compound  symmetry  system  functional  remark  result
the aqueous cleavage of the Si-O bond of SiF3-OSiH3 (a cluster model of SiO2) by NH3  -  3 further explicit waters, etchant at 1 mol/L, associative path  ωB97M-V/SMD//B3LYP-D4  this method missed its lab check; no saddle was found, so a constrained structure stands in for it  electronic energy of the first transition state relative to the separated reactants (Si-O forms) -23.8 kJ/mol
wurtzite AlN with Sr on 8.33% of the cation sites and Zr on 8.33% of the cation sites  -  stress-free, one quasi-random Al40Sr4Zr4N48 cell  r2SCAN+rVV10  -  volume per cation site 22.85 Å³; c/a ratio 1.582; mean internal parameter u 0.3851
amorphous SiO2 with 4.1 OH per nm²  -  reaction O-[C3H9Si]* + HfCl4 → O-HfCl3* + [C3H9Si]Cl at a full inhibitor layer of (dimethylamino)trimethylsilane (bound by SiMe3(NMe2) + H* → SiC3H9* + C2H7N; 2.8 per nm²), less one molecule per cell,, 1.45 nm² cell, gas at 10 Pa  transition-state theory on rev-vdW-DF2//r2SCAN+rVV10  not checked against measurements; one patch of a glass that a learned potential made; the slab has a lower form; with estimated vibrations  log10 of the net rate per site in s⁻¹, ignoring competing reactions (150 °C) -11.2; log10 of the net rate per site in s⁻¹, ignoring competing reactions (250 °C) -9.1; log10 of the net rate per site in s⁻¹, ignoring competing reactions (350 °C) -7.7
amorphous In-Ga-Zn oxide (In:Ga:Zn = 3:1:2)  -  Ga atom (bonded to 4 O; 3.68 Å from the defect) at interstitial H (charge -1; as H on metal; nearest metals Zn at 1.6 Å, In at 2.1 Å, Zn at 2.6 Å, Zn at 2.7 Å and Zn at 3.1 Å)  HSE06 on r2SCAN geometries  such values missed their lab check; a learned potential made the glass; usually not the lowest form at this charge; the sign means little, as η is near 1  quadrupole coupling C_Q of ⁷¹Ga -14.2 MHz
hydrolytic Si–N scission by liquid H2O in a Si(NHSiH3)3-NH2 cluster representing silicon nitride  -  associative reaction in pure water with 3 more waters included explicitly  LC-ωPBE-D3(BJ)/SMD//B3LYP-D4  this method missed its lab check; ωB97M-V's Si-N barriers are far below those from measured etch rates  Gibbs energy barrier at 25 °C (largest rise from the reactants or any minimum reached first) 85.3 kJ/mol; log10 of the Eyring rate per bond in s⁻¹ (25 °C, in pure water) -2.2
CH3N(CH2)CH2CHN(CH3)CH3* dissociation to CH3N(CH2)CH2CHN(CH2)CH3* + H* on the CoSi(100) surface exposing both Co and Si  -  -  rev-vdW-DF2  this method missed its lab check  activation barrier from the adsorbed reactant 0.79 eV
amorphous InGaZnO4 (cooled at 3 K/ps)  -  In atom (bonded to 5 O; 3.98 Å from the defect) at an O vacancy holding one H (charge -1; as H on metal; the missing O was bonded to 2 In, 1 Ga and 1 Zn; nearest metals In at 1.3 Å, In at 2.1 Å, Ga at 2.3 Å, Zn at 2.7 Å and Ga at 3.4 Å)  DFT (r2SCAN)  not checked against measurements; a learned potential made the glass; metals trap two of the electrons, and in HSE06 such forms are almost never as stable as charge +1; without the cell's charged background, about 0.2 eV higher per unit of positive charge; with the core hole its sign may differ  initial-state In 1s binding-energy shift (relative to its element's mean in the defect-free film) -0.12 eV; initial-state In 1s binding-energy shift (relative to the same atom without the defect) 0.12 eV
gaseous Rh(dmae)  -  name: (2-dimethylaminoethoxo)rhodium  B2GP-PLYP-D3(BJ)//ωB97X-D3(BJ)  not checked against measurements; a ground state's spin is unsure; spin-contaminated  vertical ionization energy 6.49 eV
diamond cubic Si  Fd-3m  W on Si's site, in its lowest form at each charge  hybrid DFT (HSE06)  -  transition level above the valence band top at a hydrostatic volume change of -1.5% (0/-1) 1.066 eV; transition level above the valence band top at a hydrostatic volume change of +1.5% (0/-1) 1.096 eV; transition level above the valence band top at -1% strain under uniaxial stress along [110] in the most favourable orientation (0/-1) 0.989 eV; transition level above the valence band top at +1% strain under uniaxial stress along [110] in the most favourable orientation (0/-1) 1.038 eV
AlN(0001), with OH on three in four of the top Al atoms and H2O on the rest  -  etch step *Al + *OH + HF(g) + H2O(g) → *Al-F + H2O(g) + H2O(g) (HF turning OH into H2O, with H2O as the proton's relay), 1.00 nm² cell  transition-state theory on RPBE//r2SCAN+rVV10  not checked against measurements; a lower path may exist; other bonds change too; the polar slab has an unscreened field; the products lie above the transition state; the surface is metastable, as it has a lower form  log10 of the rate constant of crossing the barrier in s⁻¹ (from an intermediate, 25 °C) -2.5; log10 of the rate constant of crossing the barrier in s⁻¹ (from an intermediate, 250 °C) 4.3; log10 of the rate constant of crossing the barrier in s⁻¹ (from an intermediate, 600 °C) 8.0
I in place of one Cu atom 3.6 Å below the Cu(100) surface  -  -  BEEF-vdW on rescaled rev-vdW-DF2 geometries  the same calculation in rev-vdW-DF2 missed its lab check on pure metals  substitution energy (I taken from gaseous HI minus ½ H2, Cu returned to solid Cu) 2.36 eV; segregation energy (from the like site 5.4 Å deep, negative if this site is favored) 0.08 eV
Al vacancy on the Al-terminated (100) surface of CsCl-type RuAl  -  unreconstructed, termination with the lowest surface energy  r2SCAN + transition-state theory with r2SCAN vibrations  this method missed its lab check on pure metals' adatoms; uses lower magnetic states in which it wasn't relaxed  log10 of the defect's own diffusion coefficient in cm²/s at 300 °C -15.5; log10 of the surface mass-transport diffusivity δD in cm³/s at 100 °C (stoichiometric crystal) -48.8; log10 of the surface mass-transport diffusivity δD in cm³/s at 300 °C (stoichiometric crystal) -34.7; log10 of the surface mass-transport diffusivity δD in cm³/s at 400 °C (stoichiometric crystal) -30.8
gas-phase dissociative electron attachment e⁻ + RhCp(NMe3) → RhCp⁻ + NMe3  -  -  PBE0-D3(BJ)//ωB97X-D3(BJ)  not checked against measurements  thermochemical threshold energy at 0 K 0.49 eV
MoH2(ads) on Mo3Si(110) with Si termination  -  -  rev-vdW-DF2  -  shortest bond from adsorbate Mo to surface Mo 2.47 Å; shortest bond from adsorbate Mo to surface Si 2.47 Å; shortest bond from adsorbate H to surface Si 1.77 Å; shortest bond from adsorbate H to surface Mo 1.88 Å; longest Mo-H bond length within the adsorbate 1.88 Å
wurtzite GaN  P63mc  Cr on Ga's site, net spin 3 μB at charge 0 and 4 μB at charge -1  DD-r2SCAN  such barriers missed their lab check, and real ones can be far lower  classical capture barrier from the configuration-coordinate curves (electron capture at charge 0) 0.03 eV; Marcus capture barrier (electron capture at charge 0) 0.03 eV; Marcus capture barrier (hole capture at charge -1) 2.17 eV
gaseous ZnH(OH)  -  name: hydrido(hydroxo)zinc  binary-encounter-Bethe (BEB) theory on Hartree-Fock orbitals with an ωB97M-V threshold  not checked against measurements  total electron-impact ionization cross section at 100 eV 5.11 Å²; total electron-impact ionization cross section at 200 eV 4.49 Å²; total electron-impact ionization cross section at 500 eV 3.00 Å²; total electron-impact ionization cross section at 1000 eV 1.96 Å²